First-principles data

AgTl<sub>3</sub>Te<sub>2</sub>(010) [P2<sub>1</sub>/c, No. 14] (11.1 Å thick) was studied in DFT (r2SCAN), where its E<sub>vac</sub> − E<sub>CBM</sub> equals 3.68 eV.
The (100) surface of ScAgTe2 [P-421m] (13.4 Å film) was studied in DFT (r2SCAN), where its E<sub>vac</sub> − E<sub>CBM</sub> equals 4.77 eV.